DFT results

When an Al atom (in C2H6AlO; bonded to O and C, and to 2 O of the surface) of the adsorbed product of the step O-AlEt2* + H2O → O-AlEt(OH)* + C2H6 (earlier: AlEt3 monomer binds at O-H and loses Et as C2H6) on hydroxylated alpha-phase Al₂O₃ (0001) with 15.3 × 10¹⁴ bridging OH groups per cm² (coverage 0.73 per nm²) is calculated with PBEsol ΔSCF on r²SCAN+rVV10 geometries (remark: its lab check passed, but had no case like this; its calibration, in a metal, may not carry over; the product may have lower forms), the binding energy Eb of the aluminum 2p3/2 level with respect to the vacuum level of the surface without adsorbates (calibrated to one measured line) is 77.39 eV.
When a surface Al atom (bonded to 6 Ru and 2 Al, and to N and Ta of the adsorbate; 0.2 Å above the adsorbate-free surface's top heavy atom) beside reacted Ta(NMe2)5 (split into C8H24N4Ta (on Al and Ru), C2H5N (on Al and Ru) and H (on Ru)) on pristine RuAl(110) (coverage 1.00 per nm²) is calculated with RPBE ΔSCF on r²SCAN+rVV10 geometries (remark: its lab check passed, but had no case like this; its calibration, in a metal, may not carry over; other products may be lower), the EB(Al 2p3/2) (EF = 0, calibrated to one experimental line) is 72.60 eV.
We ran RPBE ΔSCF on r²SCAN+rVV10 geometries on an Al atom (bonded to 3 N, and to Ni of the surface) of intact adsorbed Al(NMe2)3 on pristine NiAl(110) (coverage 1.08 per nm²) (remark: its lab check passed, but had no case like this; its calibration, in a metal, may not carry over) and found that its EB(Al 2p3/2) (EF = 0, calibrated to one experimental line) is 72.96 eV.